rhombohedral LiScPb2O6 (R3) (+1.6% axial strain along [11-20] at fixed cross-section) was studied in DFT (PBEsol), where its energy relative to the unstrained cell equals 1.836 meV/atom and its uniaxial stress, positive in tension equals 2.908 GPa.
rhombohedral Se4O9 (R-3) (biaxially strained by -1% in the (0001) plane) was studied in MACE-MPA-0+D3(BJ) (machine-learned potential), where its energy relative to the unstrained cell equals 0.899 meV/atom and its mean in-plane stress, positive in tension equals -1.123 GPa.
monoclinic NaLa2TaO6 (P21/c) (-2.4% (010) biaxial strain, out-of-plane dimension fixed) was studied in DFT (r2SCAN), where its energy relative to the unstrained cell equals 13.54 meV/atom and its mean in-plane stress, positive in tension equals -6.981 GPa.
cubic Al3BN4 (P-43m) (biaxially strained by +1% in the (110) plane) was studied in DFT (PBEsol), where its energy relative to the unstrained cell equals 2.947 meV/atom and its mean in-plane stress, positive in tension equals 5.057 GPa.
Within DFT (PBEsol), monoclinic Ag2HgGeS2Te2 (C2) (-4.5% uniaxial deformation along [010]) is found to have an energy relative to the unstrained cell of 3.804 meV/atom and a uniaxial stress, positive in tension of -0.954 GPa.
tetragonal Sr4SnTe5 (I4/mmm) (+1.5% axial strain along [001] at fixed cross-section) was studied in DFT (r2SCAN), where its energy relative to the unstrained cell equals 2.083 meV/atom and its uniaxial stress, positive in tension equals 1.172 GPa.
α-B (R-3m) (+2.4% biaxial strain in the (0001) plane, other dimensions held) was studied in DFT (LDA), where its energy relative to the unstrained cell equals 14.00 meV/atom and its mean in-plane stress, positive in tension equals 12.71 GPa.
3R-WSe2 (R3m) (+1% biaxial strain in the (0001) plane, other dimensions held) was studied in r²SCAN+D3(BJ), where its energy relative to the unstrained cell equals 2.977 meV/atom and its mean in-plane stress, positive in tension equals 2.366 GPa.
Within DFT (r2SCAN), triclinic Lu3CuO6 (P-1) (+3% axial strain along [100] at fixed cross-section) is found to have an energy relative to the unstrained cell of 8.441 meV/atom and a uniaxial stress, positive in tension of 7.184 GPa.
Within PET-OMat-S (machine-learned potential), trigonal GaAl2As3 (P3m1) (+2.4% (11-20) biaxial strain, out-of-plane dimension fixed) is found to have an energy relative to the unstrained cell of 12.86 meV/atom and a mean in-plane stress, positive in tension of 3.462 GPa.
zinc blende MgTe (-1.2% uniaxial deformation along [110]) was studied in DFT (PBEsol), where its energy relative to the unstrained cell equals 0.581 meV/atom and its uniaxial stress, positive in tension equals -0.419 GPa.
Sr2AlAsO6 (Fm-3m) (+1% uniaxial strain along [111]) was studied in DFT (r2SCAN), where its energy relative to the unstrained cell equals 1.303 meV/atom and its uniaxial stress, positive in tension equals 3.868 GPa.
monoclinic ZrS2Br2 (C2/m) (+2% (001) biaxial strain, out-of-plane dimension fixed) was studied in r²SCAN+D3(BJ), where its energy relative to the unstrained cell equals 5.717 meV/atom and its mean in-plane stress, positive in tension equals 1.668 GPa.
SiGe (Fmmm) (-1.5% biaxial strain in the (001) plane, other dimensions held) was studied in GFN1-xTB (tight binding), where its energy relative to the unstrained cell equals 5.949 meV/atom and its mean in-plane stress, positive in tension equals -2.707 GPa.
tetragonal RbMgH2F (P4/mmm) (+2.25% uniaxial deformation along [110]) was studied in PBEsol+D4, where its energy relative to the unstrained cell equals 1.718 meV/atom and its uniaxial stress, positive in tension equals 1.796 GPa.
rhombohedral Ba2IrCu (R3m) (biaxially strained by -1.5% in the (0001) plane) was studied in PET-OMAD-S (machine-learned potential), where its energy relative to the unstrained cell equals 4.467 meV/atom and its mean in-plane stress, positive in tension equals -1.431 GPa.
Within DFT (r2SCAN), tetragonal GeSi5 (I-4m2) (-1% uniaxial deformation along [110]) is found to have an energy relative to the unstrained cell of 0.844 meV/atom and a uniaxial stress, positive in tension of -1.293 GPa.
Within DFT (PBEsol), c-Zr3N4 (I-43d) (biaxially strained by +1% in the (110) plane) is found to have an energy relative to the unstrained cell of 3.075 meV/atom and a mean in-plane stress, positive in tension of 4.452 GPa.
Within PET-OMAD-S (machine-learned potential), HfSeH2 (Pmn21) (+1% uniaxial strain along [100]) is found to have an energy relative to the unstrained cell of 0.365 meV/atom and a uniaxial stress, positive in tension of 1.123 GPa.
CoSb2-type IrN2 (+2.4% (010) biaxial strain, out-of-plane dimension fixed) was studied in DFT (r2SCAN), where its energy relative to the unstrained cell equals 29.53 meV/atom and its mean in-plane stress, positive in tension equals 20.18 GPa.
Within AM05, Ag2HgBr2I2 (P1) (+0.75% biaxial strain in the (010) plane) is found to have an energy relative to the unstrained cell of 0.174 meV/atom and a mean in-plane stress, positive in tension of 0.106 GPa.
trigonal ZrSn2S3Se3 (P3m1) (biaxially strained by +1% in the (0001) plane) was studied in rVV10, where its energy relative to the unstrained cell equals 1.919 meV/atom and its mean in-plane stress, positive in tension equals 1.200 GPa.
orthorhombic CsPSSe2 (Immm) (+1.6% uniaxial deformation along [100]) was studied in DFT (PBEsol), where its energy relative to the unstrained cell equals 0.651 meV/atom and its uniaxial stress, positive in tension equals 0.399 GPa.
Within PET-OMAD-S (machine-learned potential), AlB2-type MgB2 (-3% uniaxial deformation along [11-20]) is found to have an energy relative to the unstrained cell of 11.38 meV/atom and a uniaxial stress, positive in tension of -12.36 GPa.
tetragonal Rb2KTeH (P4/mmm) (+1% uniaxial deformation along [100]) was studied in DFT (r2SCAN), where its energy relative to the unstrained cell equals 0.330 meV/atom and its uniaxial stress, positive in tension equals 0.315 GPa.
Within DFT (PBEsol), monoclinic CdSnS2 (C2/m) (biaxially strained by +1.2% in the (001) plane) is found to have an energy relative to the unstrained cell of 2.205 meV/atom and a mean in-plane stress, positive in tension of 1.341 GPa.
Within DFT (r2SCAN), trigonal ordered In0.75Al0.25As0.5Sb0.5 (P3m1) (+1% uniaxial deformation along [0001]) is found to have an energy relative to the unstrained cell of 0.897 meV/atom and a uniaxial stress, positive in tension of 0.960 GPa.
Within MACE-MPA-0 (machine-learned potential), D019 Mn3Ge (-2.25% axial strain along [0001] at fixed cross-section) is found to have an energy relative to the unstrained cell of 4.769 meV/atom and a uniaxial stress, positive in tension of -5.972 GPa.
trigonal Na2PdC2 (P-3m1) (-1.2% uniaxial deformation along [0001]) was studied in PET-MAD-S 1.6+D3(BJ) (machine-learned potential), where its energy relative to the unstrained cell equals 2.983 meV/atom and its uniaxial stress, positive in tension equals -4.617 GPa.
Within DFT (LDA), tetragonal MgZn2O3 (I-4m2) (+2% (001) biaxial strain, out-of-plane dimension fixed) is found to have an energy relative to the unstrained cell of 8.916 meV/atom and a mean in-plane stress, positive in tension of 6.013 GPa.
monoclinic LaAuSe2 (C2/m) (biaxially strained by -3% in the (001) plane) was studied in DFT (r2SCAN), where its energy relative to the unstrained cell equals 9.531 meV/atom and its mean in-plane stress, positive in tension equals -1.684 GPa.
tetragonal Pb4CGe3 (P-4m2) (biaxially strained by -1.5% in the (001) plane) was studied in MACE-MPA-0 (machine-learned potential), where its energy relative to the unstrained cell equals 2.052 meV/atom and its mean in-plane stress, positive in tension equals -0.759 GPa.